First-principles data

LiZnSiPN₄ (Pc, monoclinic) | r²SCAN+rVV10 | frequency of ¹⁴N's highest NQR line 2.125 MHz
Rh₃Tl₂S₂ (R3̄m, rhombohedral) | r²SCAN | net magnetic moment 0.00 μB/atom